At the DFT-r2SCAN level, CuZnP4O12 (C2/c) shows an elastic constant (C44) of 41.9 GPa, an elastic constant (C55) of 38.1 GPa, an elastic constant (C66) of 38.9 GPa, an elastic constant (C15) of 0.9 GPa, an elastic constant (C25) of -4.8 GPa and an elastic constant (C35) of -7.7 GPa.